DFT results

| compound | symmetry | system | method | result |
|---|---|---|---|---|
| ThSbSe | P4/nmm | - | PBEsol | DOS near EF (about ±0.2 eV) 0.430 states/eV per atom; Voigt–Reuss–Hill shear modulus 40.26 GPa; Young's modulus (Voigt–Reuss–Hill average) 104.7 GPa; single-crystal elastic constant C11 128.7 GPa; single-crystal elastic constant C12 89.29 GPa; single-crystal elastic constant C13 49.69 GPa |
| HgZnS2 | P3m1 | +4.5% shear strain between [1-100] and [11-20] | HSE06@PBE | calculated band gap 1.2 eV |